First-principles data

Q: What does TPSS give for orthorhombic Nb1 Ni1 Pt1 (space group Pma2)?
A: The density of states within about 0.4 eV of the Fermi energy is 1.204 states/eV per atom, the spin polarization ratio near the Fermi energy is -0.33 % and the maximum site-projected spin moment is 0.277 μ_B.

Q: What does MS-B86bl give for monoclinic In7 Pt4 Rh2 Sn1 (space group Pm) (+1.6% uniaxial strain along [100])?
A: The density of states within about 0.4 eV of the Fermi energy is 0.497 states/eV per atom.

Q: What does r2SCAN+SOC give for tetragonal Au1 Sb2 U1 (space group P4/nmm) (+1% biaxial strain in the (001) plane)?
A: The density of states within about 0.4 eV of the Fermi energy is 0.711 states/eV per atom, the maximum site-projected spin moment is 2.357 μ_B and the maximum absolute local orbital moment is 1.770 μ_B.

Task: estimate the DFT (LDA) result for trigonal Co6 Ge4 Pt1 (space group P3m1) (+3% biaxial strain in the (0001) plane, other dimensions held).
Answer: density of states within about 0.4 eV of the Fermi energy 1.222 states/eV per atom, spin polarization ratio near the Fermi energy -34.99 % and maximum site-projected spin moment 1.363 μ_B

Task: estimate the DFT-PBEsol result for monoclinic S4 Sn3 Te4 Ti1 (space group C2) (-1.5% biaxial strain in the (100) plane).
Answer: density of states within about 0.4 eV of the Fermi energy 0.399 states/eV per atom, ΔE vs. the undeformed cell 1.602 meV per atom and mean in-plane normal stress in the tension-positive convention -0.548 GPa

Task: estimate the DFT-PBEsol result for YZr4O10 (space group I4/m) (+4.5% shear strain between [110] and [001]).
Answer: density of states within about 0.4 eV of the Fermi energy 0.512 states/eV per atom, ΔE vs. the undeformed cell 4.608 meV per atom and τ 2.922 GPa

Task: estimate the AM05 result for tetragonal Ru4 Si6 Y1 (space group I$\bar{4}$2m) (-4.5% uniaxial strain along [110]).
Answer: density of states within about 0.4 eV of the Fermi energy 0.363 states/eV per atom

Task: estimate the DFT-r2SCAN result for tetragonal Co5 Fe7 Pt2 (space group P4/mmm).
Answer: density of states within about 0.4 eV of the Fermi energy 0.519 states/eV per atom, spin polarization ratio near the Fermi energy -50.92 % and maximum site-projected spin moment 3.122 μ_B